Simulation summary

AuRb₄I₂Br in P2/m | r²SCAN+rVV10 | Rb 4p PDOS per atom integrated over occupied states: 6.0 | Rb 4p-band center vs. VBM (occupied states): -9.70 eV | Au 5d PDOS per atom integrated over occupied states: 10 | Au 5d-band center vs. VBM (occupied states): -0.98 eV | I 5p PDOS per atom integrated over occupied states: 5.7 | I 5p-band center vs. VBM (occupied states): -0.78 eV